Q: What does DFT-r2SCAN give for the (111) surface of V-Co-Ni compound VCo2Ni in P4/mmm, #123 (remark: on (111), next to Co and V)?
A: The energy of H2S's fragments side by side in r2SCAN is -2.10 eV.